When the (1 1 0) facet of VWGe$_{4}$ (space group C2/m) (6.1 Å film) is calculated with PBEsol, the surface energy is 1.85 J/m². We ran LDA on Sn substituting for Al in Ga5AlAs2Sb4 (space group Pm) (1 in 4) (remark: doubtful: it includes the strain energy of another functional's geometry) and found that its substitution energy is 0.85 eV. We ran r2SCAN+rVV10 on a two-dimensional (2D) nanosheet of CuAsSe$_{2}$ (space group Pnma) (2 layers) and found that its ionization energy is 4.66 eV. When a neutral Ni vacancy (next to 4 Al, 4 Cu and 6 Ni) in Ni3CuAl2 (space group P4/mmm) (24-atom cell) is calculated with SCAN+rVV10 (remark: doubtful: the cell isn't fully relaxed), the density of states within about 0.4 eV of the Fermi level is 0.426 states/eV per atom. We ran PBEsol on hafnium incorporated on the niobium sublattice in fergusonite YNbO$_{4}$ (1 in 4) (remark: doubtful: the moment doesn't fit the electron count, so bands are partly filled on this k-mesh) and found that its net spin moment of the cell is 0.889 μB and its largest spin moment on one atom is 0.177 μB. When a neutral Zr-on-Hf antisite (next to 9 Hf and 5 Pd) in Hf3ZrPd2 (space group P4mm) (24-atom cell, from the pure elements) is calculated with PET-OMat-S (machine-learned potential), the formation energy is 0.05 eV. We ran HSE06 on tungsten incorporated on the tellurium sublattice in β-TeO$_{3}$ (1 in 8) (remark: doubtful: two programs disagree under PBEsol) and found that its substitution energy is -4.85 eV. When CsRb$_{2}$TaS$_{2}$Se$_{2}$ (space group Fmm2) is calculated with r2SCAN, the transverse speed of sound in a polycrystal is 1.349 km/s and the elastic Debye temperature is 135.4 K. We ran HSE06 on a neutral Ir-on-V antisite in VIr6Rh (space group P4/mmm) (32-atom cell) and found that its density of states within about 0.4 eV of the Fermi level is 0.725 states/eV per atom. We ran rVV10 on Zr2PS2 (space group R-3m) and found that its density of states within about 0.2 eV of the Fermi level is 0.412 states/eV per atom, its shear modulus (Hill average) is 29.33 GPa, its Young's modulus (Hill average) is 74.19 GPa, its elastic constant C11 is 149.3 GPa, its elastic constant C12 is 41.43 GPa and its elastic constant C13 is 19.96 GPa. When TiMo6Al (space group Pm-3) is calculated with PBEsol, the density of states within about 0.4 eV of the Fermi level is 0.664 states/eV per atom. We ran PBEsol on a film, in (11$\bar{2}$0) orientation, of Gd$_{2}$O$_{3}$ (about 7 Å thick, with La for the outermost Gd) and found that its largest spin moment on one atom is 6.840 μB.